Ag in place of one Si atom in the top plane of the Co/Si-terminated CoSi(100) surface; r2SCAN+rVV10 on rescaled rev-vdW-DF2 geometries (remark: the same calculation in rev-vdW-DF2 missed its lab check on pure metals; the slab may have a lower magnetic state; the clean slab may be magnetic); substitution energy (Ag taken from solid Ag, Si returned to solid Si) 2.11 eV
Hf_Al defect 4.7 Å below the Al(111) surface; BEEF-vdW on rescaled rev-vdW-DF2 geometries (remark: the same calculation in rev-vdW-DF2 missed its lab check on pure metals); substitution energy (Hf taken from solid Hf, Al returned to solid Al) -1.08 eV
N in place of one Si atom 2.7 Å below the Si-terminated hexagonal MoSi2(10-11) surface, N moves off-site on relaxation; BEEF-vdW on rescaled rev-vdW-DF2 geometries (remark: the same calculation in rev-vdW-DF2 missed its lab check on pure metals); substitution energy (N taken from gaseous NH3 minus 3/2 H2, Si returned to solid Si) 2.77 eV; segregation energy (from the like site 4.5 Å deep, negative if this site is favored) -1.13 eV
one carbon atom incorporated on the silicon sublattice of CoSi2 at 3.8 Å below the Co/Si-terminated (110) face; r2SCAN+rVV10 on rescaled rev-vdW-DF2 geometries (remark: the same calculation in rev-vdW-DF2 missed its lab check on pure metals); substitution energy (C taken from gaseous CH4 minus 2 H2, Si returned to solid Si) 4.10 eV
one B atom filling a single Ni vacancy 0.1 Å beneath the Ni/Si-terminated (010) facet of NiSi, lattice constants ordered b < a < c; rev-vdW-DF2 (remark: this method missed its lab check on pure metals); substitution energy (B taken from gaseous BH3 minus 3/2 H2, Ni returned to ferromagnetic solid Ni) 0.51 eV; segregation energy (from the like site 5.0 Å deep, negative if this site is favored) -1.27 eV
Ni_Al defect in the first atomic plane of the Al-terminated (001) facet of θ-CuAl2; r2SCAN+rVV10 on rescaled rev-vdW-DF2 geometries (remark: the same calculation in rev-vdW-DF2 missed its lab check on pure metals); substitution energy (Ni taken from ferromagnetic solid Ni, Al returned to solid Al) 0.02 eV; segregation energy (from the like site 4.7 Å deep, negative if this site is favored) 0.00 eV
Si substituting for one Ta atom at a depth of 1.2 Å in Si-terminated TaSi2(10-12), Si moves off-site on relaxation; BEEF-vdW on rescaled rev-vdW-DF2 geometries (remark: the same calculation in rev-vdW-DF2 missed its lab check on pure metals); substitution energy (Si taken from solid Si, Ta returned to solid Ta) 2.36 eV; segregation energy (from the like site 4.2 Å deep, negative if this site is favored) -1.69 eV
H in place of one Ti atom 1.0 Å below the Si-terminated C54-TiSi2(111) surface, axes a < b < c, H sits at the side of the vacancy, whose formation is included; BEEF-vdW on rescaled rev-vdW-DF2 geometries (remark: the same calculation in rev-vdW-DF2 missed its lab check on pure metals; the clean surface is partly reconstructed); substitution energy (H taken from gaseous ½ H2, Ti returned to solid Ti) 2.45 eV; segregation energy (from the like site 4.7 Å deep, negative if this site is favored) -1.68 eV
rhenium in place of an tantalum atom in amorphous Ta2N, unweighted average over sites; r²SCAN (remark: not checked against measurements; a learned potential made the glass); substitution energy (against bulk Re and bulk Ta) 1.36 eV
Mo_Ru defect 4.4 Å below the Ru(10-11) surface; BEEF-vdW on rescaled rev-vdW-DF2 geometries (remark: the same calculation in rev-vdW-DF2 missed its lab check on pure metals); substitution energy (Mo taken from solid Mo, Ru returned to solid Ru) -0.28 eV
hafnium in place of an titanium atom in amorphous TiN, unweighted average over sites; r²SCAN (remark: not checked against measurements; a learned potential made the glass); substitution energy (against bulk Hf and bulk Ti) -0.02 eV
one copper atom incorporated on the rhodium sublattice of RhAl at 0.2 Å below the Al/Rh-terminated (110) face; RPBE on rescaled rev-vdW-DF2 geometries (remark: the same calculation in rev-vdW-DF2 missed its lab check on pure metals); substitution energy (Cu taken from solid Cu, Rh returned to solid Rh) 1.15 eV; segregation energy (from the like site 4.3 Å deep, negative if this site is favored) -0.81 eV
bismuth in place of an titanium atom in amorphous Ti42C17N41, unweighted average over sites; RPBE on r2SCAN geometries (remark: not checked against measurements; a learned potential made the glass); substitution energy (against bulk Bi and bulk Ti) 6.52 eV
Sn in place of one Co atom in the top plane of the ferromagnetic Co(0001) surface; r2SCAN+rVV10 on rescaled rev-vdW-DF2 geometries (remark: the same calculation in rev-vdW-DF2 missed its lab check on pure metals); substitution energy (Sn taken from solid α-Sn, Co returned to ferromagnetic solid Co) -1.17 eV; segregation energy (from the like site 4.0 Å deep, negative if this site is favored) -2.15 eV
one gallium atom incorporated on the niobium sublattice of NbSi2 at 1.2 Å below the silicon-terminated (10-12) face; RPBE on rescaled rev-vdW-DF2 geometries (remark: the same calculation in rev-vdW-DF2 missed its lab check on pure metals); substitution energy (Ga taken from gaseous GaH3 minus 3/2 H2, Nb returned to solid Nb) 0.60 eV; segregation energy (from the like site 4.1 Å deep, negative if this site is favored) -2.04 eV
tungsten in place of an tantalum atom in amorphous Ir45Ta55, unweighted average over sites; r²SCAN (remark: not checked against measurements; a learned potential made the glass; only 2 sites gave a value); substitution energy (against bulk W and bulk Ta) 0.35 eV